Calculated properties

## AgCuSn<sub>2</sub> intermetallic [P4/mmm, No. 123]
SCAN+rVV10 results
remark: doubtful: it includes the strain energy of another functional's geometry
formation energy from the elements: 0.20 eV per atom

## Ca<sub>2</sub>MgRu<sub>2</sub> intermetallic [Immm, No. 71]
DFT-r2SCAN results
formation energy from the elements: 0.02 eV per atom

## cobalt silver tin selenide (CoAg<sub>2</sub>SnSe<sub>4</sub>) [I-4, No. 82]
DFT-PBEsol results
remark: not the ground state
formation energy from the elements: -0.14 eV per atom

## Ca<sub>2</sub>AgMg intermetallic [Amm2, No. 38]
DFT-r2SCAN results
formation energy from the elements: -0.14 eV per atom

## Mg2HfTiO6 [R3]
DFT-HSE06 results
formation energy from the elements: -3.16 eV per atom

## B19 NbPt
DFT-PBEsol results
formation energy from the elements: -0.67 eV per atom

## Rb2NaZnF6 [Fm-3m]
rMS-RPBEl results
formation energy from the elements: -2.24 eV per atom

## TiCuAg intermetallic [I4mm, No. 107]
DFT-r2SCAN results
formation energy from the elements: 0.01 eV per atom

## K<sub>2</sub>P<sub>2</sub>SO<sub>5</sub> [Imm2, No. 44]
SevenNet-l3i5 (machine-learned potential) results
formation energy from the elements: -1.88 eV per atom

## barium lanthanum telluride (BaLaTe<sub>2</sub>) [R-3m, No. 166]
DFT-HSE06 results
formation energy from the elements: -1.90 eV per atom

## In<sub>3</sub>NPSb [P3m1, No. 156]
DFT-PBEsol results
formation energy from the elements: 0.15 eV per atom

## CsRbK<sub>2</sub>ZnAs<sub>2</sub> [R3m, No. 160]
r²SCAN+D4 results
remark: doubtful: it includes the strain energy of another functional's geometry
formation energy from the elements: -0.54 eV per atom